DFT results

* Ba3Zr2TiO9 (P4/mmm), +0.5% uniaxial strain along [110]: r²SCAN energy relative to the unstrained cell 0.232 meV/atom, uniaxial stress, positive in tension 1.279 GPa
* AuCd3 (Pm-3m), +1.6% biaxial strain in the (001) plane, other dimensions held: MACE-MPA-0 (machine-learned potential) energy relative to the unstrained cell 4.208 meV/atom, mean in-plane stress, positive in tension 1.955 GPa
* Si2CGe (P3m1), +3% biaxial strain in the (0001) plane, other dimensions held: PET-OMAD-S (machine-learned potential) energy relative to the unstrained cell 18.41 meV/atom, mean in-plane stress, positive in tension 6.048 GPa
* ordered GaSb0.5As0.5 (P-4m2), +1.12% shear strain between [100] and [001]: DFT-LDA energy relative to the unstrained cell 0.449 meV/atom, shear stress 0.515 GPa
* AgAlTe2 (I-42d), +0.8% biaxial strain in the (001) plane: PET-OMat-S (machine-learned potential) energy relative to the unstrained cell 0.569 meV/atom, mean in-plane stress, positive in tension 0.345 GPa
* SrBaRhO4 (I4mm), +1.2% biaxial strain in the (001) plane: PET-OMat-S (machine-learned potential) energy relative to the unstrained cell 2.663 meV/atom, mean in-plane stress, positive in tension 2.284 GPa
* LuNi5 (P6/mmm), -2.4% biaxial strain in the (11-20) plane: MACE-MPA-0 (machine-learned potential) energy relative to the unstrained cell 14.76 meV/atom, mean in-plane stress, positive in tension -7.651 GPa
* Y2TaNbO8 (P-4m2), -1% biaxial strain in the (100) plane: PET-MAD-S 1.6 (machine-learned potential) energy relative to the unstrained cell 2.959 meV/atom, mean in-plane stress, positive in tension -3.268 GPa
* MoFeNi2P2 (Amm2), +1% biaxial strain in the (001) plane: SevenNet-0 (machine-learned potential) energy relative to the unstrained cell 1.694 meV/atom, mean in-plane stress, positive in tension 2.348 GPa
* Li4CoZnIn2 (R3m), -1.6% biaxial strain in the (10-10) plane: CHGNet 0.3.0 (machine-learned potential) energy relative to the unstrained cell 1.283 meV/atom, mean in-plane stress, positive in tension -0.829 GPa
* BeGeCTe (I2_12_12_1), -0.8% uniaxial strain along [100]: r²SCAN energy relative to the unstrained cell 0.375 meV/atom, uniaxial stress, positive in tension -0.818 GPa
* In2GaAl2Sb5 (R3m), +0.5% uniaxial strain along [1-100]: PBE+D3 energy relative to the unstrained cell 0.154 meV/atom, uniaxial stress, positive in tension 0.314 GPa
* zinc-blende ZnO, +5.4% shear strain between [001] and [110]: Tersoff (force field) energy relative to the unstrained cell 6.038 meV/atom, shear stress 2.970 GPa
* TaTiRu2 (P4/mmm), +4.5% shear strain between [110] and [001]: MACE-MPA-0 (machine-learned potential) energy relative to the unstrained cell 6.647 meV/atom, shear stress 3.150 GPa
* berthierite (FeSb2S4), -1.2% biaxial strain in the (001) plane: GGA-PBEsol energy relative to the unstrained cell 2.454 meV/atom, mean in-plane stress, positive in tension -1.690 GPa
* ZnCd2Hg3S3Te3 (Cm), +0.5% biaxial strain in the (001) plane: Stillinger-Weber (force field) energy relative to the unstrained cell 0.472 meV/atom, mean in-plane stress, positive in tension 0.534 GPa
* CdHgSSe (P3m1), -1% biaxial strain in the (0001) plane: optB88-vdW energy relative to the unstrained cell 1.373 meV/atom, mean in-plane stress, positive in tension -0.771 GPa
* Zn2SeTe (P3m1), +1% biaxial strain in the (10-10) plane: PET-OMAD-S (machine-learned potential) energy relative to the unstrained cell 1.582 meV/atom, mean in-plane stress, positive in tension 0.991 GPa
* ordered Si0.1Ge0.9 (Imm2), -1% biaxial strain in the (100) plane: GGA-PBEsol energy relative to the unstrained cell 2.393 meV/atom, mean in-plane stress, positive in tension -1.681 GPa
* C (Fd-3m), +0.75% biaxial strain in the (111) plane: AIREBO (force field) energy relative to the unstrained cell 2.715 meV/atom, mean in-plane stress, positive in tension 10.10 GPa
* Fe6CoNi5 (P4/mmm), +2% biaxial strain in the (001) plane: MEAM (force field) energy relative to the unstrained cell 7.396 meV/atom, mean in-plane stress, positive in tension 4.685 GPa
* moschelite (HgI) (I4/mmm), +1.5% uniaxial strain along [100], other dimensions held: rev-vdW-DF2 energy relative to the unstrained cell 0.266 meV/atom, uniaxial stress, positive in tension 0.181 GPa
* ordered W0.5Mo0.5O3 (I4/mmm), +0.75% biaxial strain in the (100) plane: GGA-PBEsol energy relative to the unstrained cell 1.507 meV/atom, mean in-plane stress, positive in tension 2.754 GPa
* NiAs-type BaO, +0.5% biaxial strain in the (0001) plane: r²SCAN energy relative to the unstrained cell 0.528 meV/atom, mean in-plane stress, positive in tension 0.817 GPa